DFT results

We ran rigid-ion Morse (force field) on GeSi3O8 (P2/m, No. 10) (uniaxial strain ∥ [100]: -3.6%) and found that its volume is 8 Å³/atom.